First-principles data

Zr$_{3}$Ge$_{3}$N$_{8}$ (No. 146), neutral missing Ge atom, 28-atom cell by DFT (PBE) → maximum site-projected spin moment 0.465 μB